Simulation summary

Crystal, Case, Method, Remark, Quadrupole coupling C_Q of ¹¹⁵In [MHz]
low-density amorphous InGaZnO4 (5.24 g/cm³), "In atom (bonded to 6 O; 3.45 Å from the defect) at an O vacancy holding one H (charge -1; as H on metal; the missing O was bonded to 2 In and 2 Zn; nearest metals In at 1.7 Å, Zn at 1.8 Å, In at 2.1 Å, Zn at 2.3 Å and Ga at 3.4 Å)", LAK on r²SCAN geometries, "such values missed their lab check, which had only other elements; a learned potential made the glass; it may ionize in a larger cell; metals trap two of the electrons, and in HSE06 such forms are almost never as stable as charge +1; the sign means little, as η is near 1", 99
non-crystalline In2O3, "In atom (bonded to 5 O at 2.04 to 2.18 Å), pristine structure from quench run 2", r²SCAN with semicore states, "such values missed their lab check, which had only other elements; a learned potential made the glass", 302